Calculated properties

HfZrNbS6 in P312 by r2SCAN meta-GGA => D(E) averaged from about 0.2 eV below to about 0.2 eV above E$_{F}$ 0.480 states/eV per atom
corundum-type Ti2O3 in R-3c, F substituting for O, 16.7% F by GFN1-xTB (tight binding) => D(E) averaged from about 0.4 eV below to about 0.4 eV above E$_{F}$ 1.890 states/eV per atom
Co-Ni-Cu compound Co$_{4}$NiCu in P3m1, (11-20) face, d$_{slab}$ = 4.9 Å by r2SCAN meta-GGA => net magnetization 1.41 μ_B/atom
Ta-Mo compound Ta$_{3}$Mo in P-1, neutral V$_\text{Mo}$, 32-atom supercell by r2SCAN meta-GGA => D(E) averaged from about 0.4 eV below to about 0.4 eV above E$_{F}$ 1.028 states/eV per atom
In4AlP2As3 in Cm, (010) surface, 6.3 Å film by HSE06 hybrid DFT => calculated direct band gap 1.348 eV
indium aluminum arsenide InAl$_{2}$As$_{3}$ in Cc, Ga$_\text{In}$, 1 in every 8 substituted by HSE06 hybrid DFT (remark: doubtful: it includes the strain energy of another functional's geometry) => substitutional energy -0.15 eV
scandium gallium nitride Sc$_{5}$GaN$_{6}$ in C2/m, Zr$_\text{Sc}$ (site 2 of 3), 1 in every 15 substituted by PET-OMat-S (machine-learned potential) => substitutional energy 0.03 eV
In$_{3}$Ga$_{2}$As$_{2}$Sb$_{3}$ in I-4m2 by GGA-PBEsol => lowest Γ-point phonon frequency excluding acoustic modes (imaginary reported as negative) 31.28 cm⁻¹
Ba$_{4}$Si$_{2}$Te$_{5}$S$_{3}$ in P1 by PET-OMat-S (machine-learned potential) => average volume per atom 36.5 Å^3/atom
Hf3GaN2 in P63/mmc, C substituting for N, 1 in 16 by r2SCAN meta-GGA => D(E) averaged from about 0.4 eV below to about 0.4 eV above E$_{F}$ 0.361 states/eV per atom
platinum silver fluoride PtAgF$_{6}$ in P-31c, neutral V$_\text{Pt}$, 48-atom supercell by r2SCAN meta-GGA => mean outward relaxation of the nearest neighbours around the defect 0.292 Å, maximum change in position of a host atom 0.379 Å
In$_{2}$AlPSb$_{2}$ in Cm by DD-RSH-CAM => calculated maximum gap around the Fermi energy 0.678 eV, calculated HOMO-LUMO gap 0.678 eV
double perovskite LiLa$_{2}$MoO$_{6}$, neutral V$_\text{La}$, 40-atom supercell by HSE06 hybrid DFT => mean outward relaxation of the nearest neighbours around the defect 0.154 Å, maximum change in position of a host atom 0.288 Å
Mn-Fe-Co compound MnFe$_{2}$Co in Pmm2, (110) face, d$_{slab}$ = 10.2 Å by r2SCAN meta-GGA => D(E) averaged from about 0.2 eV below to about 0.2 eV above E$_{F}$ 0.523 states/eV per atom, maximum site-projected spin moment 3.934 μ_B
sodium silver iodide Na$_{4}$AgI$_{5}$ in R-3m, (11-20) face, d$_{slab}$ = 6.7 Å by GGA-PBEsol => valence band maximum below the vacuum level 4.79 eV
SnGe3S2Se2 in R3m, (11-20) surface, 5.9 Å film by HSE06 hybrid DFT => E$_{vac}$ − E$_{CBM}$ 3.96 eV
Y-Zr-Zn compound Y$_{2}$ZrZn$_{3}$ in P-3m1, (10-10) face, d$_{slab}$ = 12.6 Å by r2SCAN meta-GGA => surface energy per unit area 1.36 J m⁻²
Ag-Cu compound AgCu$_{6}$ in Immm by GGA-PBEsol => bulk modulus B 157 GPa
GaAlSTeSe in P1 by r2SCAN meta-GGA => formation energy -0.77 eV atom⁻¹
calcium nickel ruthenium germanide CaNiRuGe$_{2}$ in I-4m2, (100) face, d$_{slab}$ = 6.0 Å by HSE06 hybrid DFT (remark: doubtful: it includes the strain energy of another functional's geometry) => surface energy per unit area 1.55 J m⁻²
CdZn5S5Te in P3m1, neutral Zn vacancy (site 1 of 5), 36-atom cell, from the pure elements by PET-OMat-S (machine-learned potential) => defect formation energy 3.26 eV
tantalum manganese sulfide TaMn$_{2}$S$_{6}$ in C2/m by rVV10 => lowest Γ-point phonon frequency excluding acoustic modes (imaginary reported as negative) 30.95 cm⁻¹
VWAsP in Pmn2$_{1}$ by PET-OMAD-S (machine-learned potential) => formation energy -0.49 eV atom⁻¹
Hg$_{3}$Zn$_{2}$SeTe$_{4}$ in Imm2 by PET-OMAD-S (machine-learned potential) => bulk modulus B 46 GPa
KAsF6 in C2/m, (001) surface, 8.4 Å film by r2SCAN meta-GGA => valence band maximum below the vacuum level 10.47 eV
barium cadmium copper oxide BaCdCu$_{4}$O$_{6}$ in C2/m by HSE03 => calculated E$_{gap}$ 0.00 eV
chalcopyrite ZnGeP2 in I-42d, Cd substituting for Zn, 1 in 10 by DFT-LDA => calculated maximum gap around the Fermi energy 1.111 eV, calculated HOMO-LUMO gap 1.111 eV; vs expt.: undoped ZnGeP2 (chalcopyrite, I-42d): band gap = 2.2 eV (0 K, direct)
MgLaAu4Zn2 (10-10) surface in R-3m, 5.1 Å thick layer by HSE06 hybrid DFT => D(E) averaged from about 0.2 eV below to about 0.2 eV above E$_{F}$ 0.480 states/eV per atom
CaPuO4 in R-3m, neutral O vacancy (10-fold site), 24-atom cell, from the pure elements by OFR2 (remark: doubtful: it includes the strain energy of another functional's geometry) => defect formation energy 0.87 eV
Tl5Br4I in I4/mmm, (110) surface, 13.3 Å film by r2SCAN meta-GGA => E$_{vac}$ − E$_{CBM}$ 2.63 eV
SiGe3C4 in Cm by GGA-PBEsol => average volume per atom 11.5 Å^3/atom
YSc4 in I4/m, (110) surface, 5.2 Å film by GGA-PBEsol => surface energy per unit area 1.38 J m⁻²